First-principles data

Calculations on SnTiSr2O6 [C2/m, No. 12] with hybrid DFT (HSE06) yield a theoretical energy gap of 4.76 eV.

With MACE-MPA-0 (machine-learned potential), we obtain for TaTi2SiC4 [P3m1] (-2.4% uniaxial strain along [0001]) a lowest optical-branch frequency at the BZ center (negative for an imaginary mode) of 75.94 cm-1.

With DFT (PBEsol), we obtain for Pt2RhSi [C2/m, No. 12] an average volume per atom of 14.0 Å^3/atom.

With DFT (PBEsol), we obtain for CuCaP [P6_3/mmc, No. 194] a lowest optical-branch frequency at the BZ center (negative for an imaginary mode) of 102.6 cm-1.

Calculations on MoY6O12 [R-3, No. 148] (-3% strain applied along the [11-20] axis) with DFT (PBEsol) yield a lowest optical-branch frequency at the BZ center (negative for an imaginary mode) of 105.5 cm-1, an ε_∞ (isotropic average) of 4.921 and a long-wavelength refractive index n_∞ averaged over polarisation directions of 2.218.

Calculations on CoCN2 [P6_3/mmc, No. 194] ((0001) in-plane biaxial strain of -1%) with PET-OMAD-S (machine-learned potential) yield an average volume per atom of 8.4 Å^3/atom.

With TASK, we obtain for Au6Nb3Ta [Amm2, No. 38] a density of states within about 0.4 eV of the Fermi energy of 0.610 states/eV per atom.

With DFT (r2SCAN), we obtain for LaNa2Ba [P4/mmm, No. 123] (remark: without LO-TO splitting) a highest Γ-point phonon frequency of 131 cm-1.

With rVV10, we obtain for PbSe [P6_3mc, No. 186] (remark: without LO-TO splitting) a highest Γ-point phonon frequency of 170 cm-1.

Calculations on Cu3Ni2Zr [P6/mmm, No. 191] with PET-OMat-S (machine-learned potential) (remark: without LO-TO splitting) yield a highest Γ-point phonon frequency of 354 cm-1.

Calculations on PbTe2 [I4/mcm, No. 140] with sX-LDA yield a theoretical energy gap of 0.00 eV.

Calculations on HfPd2Sn [Fm-3m] (on the lattice of LiPd2Sn) with DFT (PBEsol) yield a lowest optical-branch frequency at the BZ center (negative for an imaginary mode) of 137.4 cm-1.

Calculations on CoW2 [I4/mcm, No. 140] with DFT (LDA) yield a theoretical energy gap of 0.00 eV.

Calculations on CaF2 [Fm-3m] (+1.12% shear strain between [110] and [001]) with AM05 yield a lowest optical-branch frequency at the BZ center (negative for an imaginary mode) of 250.1 cm-1.

Calculations on WRuAl2 [I4/mmm] (on the lattice of WRuNi2) with r²SCAN+rVV10 yield a density of states within about 0.2 eV of the Fermi energy of 0.541 states/eV per atom and a mean Fermi speed of 6.696 10⁵ m/s.

Calculations on InGa5AlAs7 [R3m] with PET-MAD-S 1.6 (machine-learned potential) (remark: without LO-TO splitting) yield a highest Γ-point phonon frequency of 375 cm-1.

With PET-OMat-S (machine-learned potential), we obtain for SrLi2Se2 [P-3m1, No. 164] a lowest optical-branch frequency at the BZ center (negative for an imaginary mode) of 98.19 cm-1.

With DFT (r2SCAN), we obtain for Rh6CuNiAl4 [I4/mmm] (-1.5% biaxial strain in the (100) plane) a lowest optical-branch frequency at the BZ center (negative for an imaginary mode) of 83.46 cm-1.

Calculations on VTiNbSi6 [Fmm2, No. 42] with PET-OMAD-S (machine-learned potential) yield an enthalpy of formation of -0.51 eV per atom.

With DFT (PBEsol), we obtain for AgPtEuGe2 [I-4m2, No. 119] (remark: not the ground state) a density of states within about 0.2 eV of the Fermi energy of 1.435 states/eV per atom, a spin polarization near the Fermi level of 66.14 %, a Voigt–Reuss–Hill shear modulus of 35.75 GPa, an E_Hill of 95.67 GPa, a second-order elastic constant C11 of 148.3 GPa and a second-order elastic constant C12 of 48.71 GPa.

Calculations on Ga2InAl2As5 [Cm, No. 8] ((010) in-plane biaxial strain of +2.4%) with DFT (r2SCAN) yield a strain energy per atom of 12.62 meV/atom and a mean biaxial stress (tension positive) of 3.433 GPa.

Calculations on Be4Ra2AsP3 [Amm2, No. 38] with DFT (r2SCAN) yield a directionally averaged hole effective mass (harmonic mean) of 0.254 m_0, a highest zone-center phonon frequency of the computed cell of 557.8 cm-1 and an enthalpy of mixing ΔH_mix from the I4/mmm end members RaBe2P2 and RaBe2As2 of 1.962 meV/atom.

With DFT (PBEsol), we obtain for SnRbP [R3m, No. 160] a directionally averaged hole effective mass (harmonic mean) of 0.273 m_0, a Voigt–Reuss–Hill shear modulus of 19.67 GPa, an E_Hill of 48.72 GPa, a second-order elastic constant C11 of 64.47 GPa and a second-order elastic constant C12 of 19.68 GPa.

With PET-OMAD-S (machine-learned potential), we obtain for Sc5SbAs4 [Immm, No. 71] (remark: without LO-TO splitting) a highest Γ-point phonon frequency of 294 cm-1.